Q: What does r2SCAN with independent particles and HSE06's gap, where absorption reaches 1 per μm give for Na3Ag3W2O6F6 (R-3) (remark: by direct transitions alone, 0.39 eV above the indirect gap)?
A: The absorption onset (α = 1 μm⁻¹) is 4.41 eV.

Q: What does r2SCAN with independent particles and HSE06's gap, where absorption reaches 1 per μm give for CuHgInTe3 (Cm)?
A: The absorption onset (α = 1 μm⁻¹) is 0.78 eV.